DFT results

Compound, System, Theory, Remark, Result
As substituting for one Ti atom at a depth of 3.1 Å in Si/Ti-terminated TiSi(210), "axes labelled so that b < c < a, relaxed As sits off its lattice site", RPBE on rescaled rev-vdW-DF2 geometries, the same calculation in rev-vdW-DF2 missed its lab check on pure metals, "substitution energy (As taken from gaseous AsH3 minus 3/2 H2, Ti returned to solid Ti) 2.93 eV; segregation energy (from the like site 5.1 Å deep, negative if this site is favored) -0.53 eV"
Br in place of one Si atom 2.8 Å below the Si/Ti-terminated C54-TiSi2(131) surface, axes a < b < c, RPBE on rescaled rev-vdW-DF2 geometries, the same calculation in rev-vdW-DF2 missed its lab check on pure metals, "substitution energy (Br taken from gaseous HBr minus ½ H2, Si returned to solid Si) 2.48 eV; segregation energy (from the like site 4.6 Å deep, negative if this site is favored) 0.08 eV"
Zr in place of one Mo atom 2.4 Å below the Si-terminated hexagonal MoSi2(10-11) surface, -, RPBE on rescaled rev-vdW-DF2 geometries, the same calculation in rev-vdW-DF2 missed its lab check on pure metals, "substitution energy (Zr taken from solid Zr, Mo returned to solid Mo) 0.39 eV; segregation energy (from the like site 4.6 Å deep, negative if this site is favored) 0.15 eV"